Computed values

formula  space group  case  functional  remark  defect formation energy [eV]
AlIn₂AsSb₂  Pm  Va_In[0] defect (site 1 of 4), 24-atom cell, chemical potentials of the pure elements  r2SCAN+SOC  doubtful: it includes the strain energy of another functional's geometry  2.3
AlZn₄Au₃Sr₂  P4̄m2  Va_Sr[0] defect, 30-atom cell, chemical potentials of the pure elements  PET-MAD-S 1.6 (machine-learned potential)  -  3.2
HgCd₂S₂Se  I4̄m2  Hg_Cd[0] defect, 30-atom cell, chemical potentials of the pure elements  optB88-vdW  -  0.7
Co₃Mn₅  Cmmm  Mn_Co[0] defect (next to 2 Co and 10 Mn), 32-atom supercell, Mn-rich conditions  PET-OMat-S (machine-learned potential)  -  0.0